Computed values

Q: What does MACE-MPA-0 (machine-learned potential) give for Ce2RuAlO6 (space group P4/mmm)?
A: The single-crystal elastic constant C44 is 46.31 GPa, the ν (Hill average) is 0.350, the speed of sound (longitudinal, polycrystalline) is 6.270 km/s, the isotropic aggregate V_S is 3.012 km/s and the elastic-constant Debye temperature T_D is 445.7 K.

Task: estimate the SevenNet-0 (machine-learned potential) result for HfCo₂PtSi₄ (space group #6) (remark: without LO-TO splitting).
Answer: top zone-centre optical mode 410 cm⁻¹

Q: What does CHGNet 0.3.0+D3(BJ) (machine-learned potential) give for SnSi₃O₈ (space group #5)?
A: The lowest optical phonon frequency at Γ (imaginary shown as negative) is 71.32 cm⁻¹.

Q: What does DFT-r2SCAN give for ZrTa₂C₃ (space group #12)?
A: The E_f is -0.9 eV per atom.